Calculated properties

Within sX-LDA, SrS (space group #160) is found to have a calculated smallest direct gap of 3.536 eV. In experiments on SrS (NaCl type, Fm-3m), the smallest direct gap is 4.83 eV (single crystal, 2 K, direct gap at X point).